{"compound": "GdCuO2", "space_group": "P63/mmc", "system": "-2% biaxial strain in the (0001) plane", "method": "HSE06 hybrid DFT", "lowest zone-center optical phonon frequency (negative if imaginary) [cm-1]": 31.38}
{"compound": "Ag2Zn", "space_group": "I4/mmm", "system": "+2.4% biaxial strain in the (100) plane, other dimensions held", "method": "MACE-MPA-0 (machine-learned potential)", "strain energy [meV per atom]": 9.571, "average in-plane normal stress (+ tensile, − compressive) [GPa]": 3.546}
{"compound": "β-germanium nitride", "space_group": "P63/m", "system": "at 10 GPa", "method": "HSE06 hybrid DFT", "cell volume per atom [A^3/atom]": 11.7}
{"compound": "YPd2Ge2", "space_group": "I4/mmm", "system": "-0.5% uniaxial strain along [100]", "method": "DFT (PBEsol)", "remark": "without LO-TO splitting", "highest optical phonon frequency at Γ [cm-1]": 273}